Crystal  Space group  System  Theory  Remark  Result  lab value
GaAlZn2Ag2Te6  P1  6 GPa  HSE06  -  theoretical min. direct gap 1.457 eV  -
antimony sulphoiodide  C2/m  -  HSE06+D3(BJ)  -  theoretical min. direct gap 2.019 eV  SbSI (phase not stated): smallest direct gap = 2.03 eV (thermoabsorption)
GdOH  P4/nmm  -  LDA  -  electron band mass 0.36 m₀  -
Zn2Ni2PtCoTi2  C222  -  optPBE-vdW  -  theoretical bandgap 0.00 eV  -
MgZnO2  Pmn21  -  PET-OMat-S+D3(BJ) (machine-learned potential)  -  κl,avg (300 K) 22.20 W/(m K); average lattice thermal conductivity of the isotopically pure crystal at 300 K 23.54 W/(m K)  -
RhRu2Al3  P4/mmm  -  vdW-DF-C09  -  DOS within ~0.2 eV of EF 0.617 states/eV per atom  -
CrB-type YGe  Cmcm  +1.6% biaxial strain in the (001) plane, other dimensions held  HSEsol  without LO-TO splitting  highest-frequency Γ mode without LO–TO splitting 207 cm-1  -
intermetallic Rh7Co  Fm-3m  -  HSE06  not the ground state  formation enthalpy -0.10 eV/atom  -
ScGaZnO4  R3m  -0.75% biaxial strain in the (0001) plane  r2SCAN  without LO-TO splitting  highest-frequency Γ mode without LO–TO splitting 666 cm-1  -
erbium zirconium titanium phosphide ErZrTi2P2  I4mm  -  PBEsol  -  magnetic moment 0.45 μB per atom  -
intermetallic TaCuNi  P6_3/mmc  -  HSE06  doubtful: the cell is unstable against strain in DFT  elastic tensor component C11 250.8 GPa; elastic tensor component C12 256.3 GPa; elastic tensor component C13 126.1 GPa; elastic tensor component C33 343.6 GPa; elastic tensor component C44 59.29 GPa  -
Y2Tl2SSe3  P3m1  -  PET-OMAD-S (machine-learned potential)  -  incompressibility 44 GPa  -